First-principles data

tetragonal SnCdGe₂As₄ (space group I4̄)
functional: HSE06
theoretical band gap Eg: 0.00 eV

triclinic AuPbSnBr₇ (space group P1)
functional: MS2
remark: doubtful: it includes the strain energy of another functional's geometry
formation enthalpy: -0.64 eV/atom